Crystal; Symmetry; System; Functional; Result
ordered In0.875Al0.125N; Pm, no. 6; (001) plane strained biaxially by +0.5%; PET-OMAD-S (machine-learned potential); "energy relative to the unstrained structure 0.571 meV/atom; mean biaxial stress (tension positive) 1.247 GPa"
Cu2LiNaSe2; P4mm, no. 99; uniaxially strained by -1.5% along [001]; PW91; cell volume per atom 18 Å^3/atom
YInO3 (yttrium indium oxide); R32, no. 155; -; r2SCAN; "single-crystal elastic constant C33 202.8 GPa; single-crystal elastic constant C44 64.33 GPa; ν_H 0.326; aggregate compressional wave velocity V_P 6.356 km s⁻¹; isotropic aggregate V_S 3.232 km s⁻¹; Debye temperature (elastic) 450.6 K"
S2MoO9; P4/mmm; -; PBEsol; DOS near E_F (about ±0.4 eV) 0.330 states/eV per atom